Calculated properties

Cr23C6 (Fm-3m) was studied in MS-B86bl, where its density of states N(E) averaged over approximately EF ± 0.4 eV equals 0.783 states/eV per atom.
Within r²SCAN+rVV10, CsInVCl6(11-20) surface (P312) (slab thickness = 13.0 Å) (remark: not the ground state) is found to have a magnetic moment of 0.33 Bohr magnetons per atom.
Within HLE17, a 2D slab of GeBi2S4 (R-3m) (2-layer-thick film) is found to have an E_vac − E_CBM of 6.14 eV.
Within HSEsol, a 2D slab of H3OBr (R3m) (3-layer-thick film) (remark: doubtful) is found to have an E_vac − E_CBM of 3.28 eV.
A chlorine substitutional on sulfur (site 3 of 3) in Ba3Ti2S7 (I4/mmm) (1 of 14 replaced) was studied in HSE06 hybrid DFT, where its calculated maximum gap around the Fermi energy equals 0.370 eV and its calculated energy gap between occupied and unoccupied states equals 0.000 eV.
Y4O2I3Br (Cm) was studied in HSE06+D3(BJ), where its calculated bandgap equals 0.30 eV.
The neutral nitrogen self-interstitial in Ti6CN (P-31c) (48-site supercell) was studied in r2SCAN meta-GGA, where its greatest distance moved by any host atom equals 0.080 angstrom.
Within r2SCAN meta-GGA, a neutral In-on-Ga antisite in In2GaAlSb4 (P-4m2) (32-atom cell) is found to have a mean radial displacement of the defect's first coordination shell (positive outward) of 0.124 angstrom and a greatest distance moved by any host atom of 0.126 angstrom.